{"formula": "Bi2RuNaO6", "sg": "No. 146", "case": "N_O (3-fold site), 1 of 18 replaced", "xc": "BLYP", "remark": "doubtful: it includes the strain energy of another functional's geometry", "substitution energy [eV]": 3.12}
{"formula": "Ag5ZrMg4", "sg": "No. 123", "case": "(1 1 0)-oriented surface, film thickness 4.5 Å", "xc": "LDA", "remark": "doubtful: it includes the strain energy of another functional's geometry", "surface energy [J/m²]": 1.16}
{"formula": "InCuAu2", "sg": "No. 119", "case": "Pb_In, 1 of 9 replaced", "xc": "r²SCAN", "density of states within about 0.4 eV of the Fermi level [states/eV per atom]": 0.278}
{"formula": "Os2U", "sg": "No. 194", "case": "(10-10)-oriented surface, film thickness 4.7 Å", "xc": "PBEsol", "surface energy [J/m²]": 2.82}
{"formula": "CrTa2S6", "sg": "No. 162", "xc": "PBEsol+DMFT", "largest lasting moment of a d shell in the paramagnet [μB]": 2.569, "largest instantaneous moment of a d shell [μB]": 2.953}
{"formula": "β′-MoO3", "case": "Ru_Mo (site 2 of 2), 1 of 8 replaced", "xc": "LDA", "remark": "doubtful: it includes the strain energy of another functional's geometry", "substitution energy [eV]": 5.48}
{"formula": "YLaPS", "sg": "No. 160", "case": "(11-20)-oriented surface, film thickness 4.0 Å", "xc": "r²SCAN", "surface energy [J/m²]": 1.17}
{"formula": "HgZn4S3Se2", "sg": "Imm2", "case": "(100) surface, 5.9 Å film", "xc": "PBEsol", "electron affinity [eV]": 4.06}
{"formula": "Ga4NiSc", "sg": "No. 11", "xc": "r²SCAN", "density of states within about 0.4 eV of the Fermi level [states/eV per atom]": 0.275}
{"formula": "NiPd4La2Sb3", "sg": "No. 115", "case": "neutral v_La, 30 atoms per supercell", "xc": "r2SCAN-L", "density of states within about 0.4 eV of the Fermi level [states/eV per atom]": 0.785}
{"formula": "La2OS2", "sg": "No. 72", "case": "neutral v_S, 30-atom host supercell, chemical potentials taken from the elemental phases", "xc": "PBEsol", "defect formation energy [eV]": 3.65}
{"formula": "AgInSe2", "sg": "R-3m", "case": "Bi substituting for Se, 3.85% Bi", "xc": "BEEF-vdW", "density of states within about 0.4 eV of the Fermi level [states/eV per atom]": 0.312}